crystal  symmetry  functional  calculated band gap on the k-point mesh, which may exceed the true gap (0 if below 0.1 eV) [eV]
Ni6MoO12  R-3  PBE+U  0.00
Cr₂KCs₂F₉  P6₃/mmc  r2SCAN  3.27
ZrNiAs  Pnma  PBE  0.00
Ruddlesden–Popper Ti₃Gd₂Na₂O₁₀  -  PBE+U  1.95